DFT results

harmonic transition-state theory on optB88-vdW//rev-vdW-DF2 run on reaction NiCp2* → Ni(cyclo[CCHCHCHCH])(Cp)* + H* on Ni(111) (remark: the same calculation in rev-vdW-DF2 missed its lab check on barriers) finished: log10 of the forward rate constant in s⁻¹ (200 °C) = 4.6, log10 of the forward rate constant in s⁻¹ (300 °C) = 6.1, log10 of the forward rate constant in s⁻¹ (400 °C) = 7.1, log10 of the backward rate constant in s⁻¹ (300 °C, per site at unit coverages) = -9.4, log10 of the reaction probability per collision from the gas (300 °C) = 0.0
LAK on r²SCAN geometries run on amorphous InGaZnO4 (cooled at 270 K/ps), Zn atom (bonded to 3 O and 1 H; to 4 O without the defect; 1.77 Å from the defect) at an O vacancy holding two H (charge +2; as one H on metal and a hydroxyl; the missing O was bonded to 2 Ga and 1 Zn; nearest metals Ga at 1.8 Å, Zn at 1.9 Å, Ga at 2.4 Å, In at 2.8 Å and Zn at 3.6 Å) (remark: such values missed their lab check; a learned potential made the glass; includes a lasting rearrangement of the glass) finished: quadrupole coupling C_Q of ⁶⁷Zn = -25.6 MHz
detailed balance with unit sticking on optB88-vdW//rev-vdW-DF2 run on Al(C2H5)3 adsorbed on Al/Rh-terminated RhAl(110) (remark: the same calculation in rev-vdW-DF2 missed its lab check on binding energies) finished: log10 of the desorption rate constant in s⁻¹ (200 °C) = 1.2, log10 of the desorption rate constant in s⁻¹ (300 °C) = 4.3, log10 of the desorption rate constant in s⁻¹ (400 °C) = 6.4
DD-PBE0 on HSE06 geometries run on Si, boron–gallium complex (BSi–GaSi), charge -1, spin 1/2, about C3v symmetry, nucleus: B with 3 Si at 2.05 Å and 1 Ga at 2.32 Å, part of the defect and with the most spin (remark: probably depends on the cell's size) finished: isotropic ¹¹B hyperfine coupling a = 13.0 MHz, axial ¹¹B hyperfine coupling b (A∥ = a + 2b) = 10.9 MHz, quadrupole coupling eQVzz/h of ¹¹B = 0.98 MHz, net spin on the atom (in its Voronoi cell) = 0.177 electrons